Formula & Space group & Case & Theory & Result \\
\hline
Ag2AlH8Y & I-4, no. 82 & - & DFT (LDA) & reciprocal of the direction-averaged inverse hole effective mass 0.786 m_0 \\
AlGa3InP5 & R3m, no. 160 & - & GFN1-xTB (tight binding) & bulk modulus B 71 GPa \\
Cr3N6Nb2W & Cmmm, no. 65 & - & PET-OMat-S (machine-learned potential) & V/N 9.9 A^3/atom \\
Al2CoNi2Ti & Amm2, no. 38 & 12 GPa & DFT-r2SCAN & electronic density of states near the Fermi level (within about 0.2 eV) 0.587 states/eV per atom \\